DD-PBE0 on HSE06 geometries run on tetragonal germanium oxide, iridium-on-germanium substitution, charge +1, spin 1, about D2h symmetry, nucleus: O with 3 Ge at 1.88 to 1.90 Å, 3.92 Å from the atom with the most spin, mean of 8 alike finished: isotropic hyperfine parameter a for ¹⁷O = -0.89 MHz, anisotropic ¹⁷O hyperfine coupling constant b (A∥ = a + 2b) = -0.60 MHz, ¹⁷O quadrupolar coupling constant CQ = 7.98 MHz, Voronoi atomic spin population ρ = 0.005 electrons
HSE06 run on monoclinic zirconium oxide (P2_1/c), defect pair of a scandium-on-zirconium substitution and a vacant oxygen site, charge 0, spin 1/2, on the O site with 3 Zr at a mean 2.09 Å, about C1 symmetry, nucleus: O with 3 Zr at 2.11 to 2.30 Å and 1 Sc at 2.22 Å, 4.44 Å from the atom with the most spin finished: isotropic hyperfine parameter a for ¹⁷O = -7.57 MHz, anisotropic ¹⁷O hyperfine coupling constant b (A∥ = a + 2b) = -3.69 MHz, ¹⁷O quadrupolar coupling constant CQ = 0.94 MHz, electric field gradient asymmetry parameter = 0.62, Voronoi atomic spin population ρ = 0.053 electrons, local s-channel spin population (PAW-sphere projection) = 0.001 electrons
r2SCAN on HSE06 geometries run on monoclinic hafnium dioxide (P2_1/c), defect pair of a strontium-on-hafnium substitution and an interstitial lithium atom, charge 0, spin 1/2, about C1 symmetry, nucleus: O with 3 Hf at 2.03 to 2.13 Å, 2.77 Å from the atom with the most spin (remark: this charge is never the stable one; in a test radical the isotropic part was over 25% off the all-electron value) finished: isotropic hyperfine parameter a for ¹⁷O = -4.72 MHz, anisotropic ¹⁷O hyperfine coupling constant b (A∥ = a + 2b) = -4.13 MHz
PBEsol on HSE06 geometries run on alpha-aluminium oxide, nickel-on-aluminum substitution, charge -2, spin 1/2, about C1 symmetry, nucleus: O with 3 Al at 1.77 to 1.87 Å and 1 Ni at 2.00 Å, 2.0 Å from the atom with the most spin finished: isotropic hyperfine parameter a for ¹⁷O = -7.27 MHz, anisotropic ¹⁷O hyperfine coupling constant b (A∥ = a + 2b) = -2.80 MHz, ¹⁷O quadrupolar coupling constant CQ = 1.90 MHz, Voronoi atomic spin population ρ = 0.009 electrons